Crystal; Space group; System; Functional; Remark; Result
K3Ag2F7; Ccce; neutral F vacancy (site 2 of 3), 24-atom cell; DFT (PBEsol); -; density of states within about 0.4 eV of the Fermi energy 0.259 states/eV per atom
Cu₉Zn₂Ge; P4/mmm; -; r2SCAN+SOC; -; density of states within about 0.4 eV of the Fermi energy 0.278 states/eV per atom
Ba2LaRuS6; Fm-3m; -; r2SCAN meta-GGA; not the ground state; "density of states within about 0.4 eV of the Fermi energy 0.453 states/eV per atom; spin polarization around the Fermi energy -64.74 %"
YCu₇O₁₂; Im-3; neutral oxygen-site vacancy (VO), 40-atom supercell; HSE06 hybrid DFT; -; density of states within about 0.4 eV of the Fermi energy 0.243 states/eV per atom